crystal & space group & case & method & formation energy [eV/atom] \\
\hline
In$_3$PAs$_2$ & I-4m2 & - & DFT-LDA & -0.20 \\
TbCo3Ni2Ge & #194 & - & GGA-PBE & -0.28 \\
FeCoNi$_2$ & F-43m & - & SevenNet-0 (machine-learned potential) & 0.00 \\
ordered Mg$_{0.375}$Zn$_{0.625}$O & P3m1 & P3m1 ordering, 25% unlike pairs & GGA-PBEsol & -1.95 \\